Simulation summary

Calculations on Pt3MoP5 (Pca21, #29) with r2SCAN+rVV10 yield a ΔEf of -0.59 eV atom⁻¹.
Calculations on GaAsO4 (Pnc2) with r2SCAN+rVV10 yield a ΔEf of -1.67 eV atom⁻¹. Experiment gives GaAsO4 (P3121) a formation enthalpy of -240.6 kcal/mol (298 K).